First-principles data

crystal & symmetry & case & method & remark & result \\
\hline
lithium gallium disulfide & R-3m & - & PET-OMat-S (machine-learned potential) & - & bulk elastic modulus 59 GPa \\
SnC & P63/mmc & - & PBE+D3(BJ) & - & atomic volume 22.3 Å³ per atom \\
Pt$_2$Fe$_3$ & P4/mmm & ferromagnetic configuration & r2SCAN meta-GGA & - & total magnetic moment per atom 1.96 μB per atom \\
IrIn6Ge2O8 & Fm-3m & - & DFT (PBE) & doubtful & density of states within about 0.4 eV of the Fermi energy 0.123 states/eV per atom \\